Compound	Space group	System	Functional	Remark	Formation energy [eV per atom]
GeSi2	P-3m1	-	LAK	doubtful: it includes the strain energy of another functional's geometry	0.0
Mn3FeNi4	P4/mmm	-	PET-OMat-S (machine-learned potential)	-	0.0
SmNiSi	I4_1md	-	r²SCAN	-	-0.6
C4HP5	P2_1/c	-	optPBE-vdW	doubtful: it includes the strain energy of another functional's geometry	0.5
Li2MgSnS4	I-4	-	PET-MAD-S 1.6 (machine-learned potential)	-	-1.2
Cr2TiW2N5	P3m1	P3m1 order with 5% unlike pairs	GGA-PBEsol	-	-0.8
Ni5GaP	P4/mmm	-	GGA-PBEsol	-	-0.5
Sn13C	Imm2	-	GGA-PBEsol	-	0.2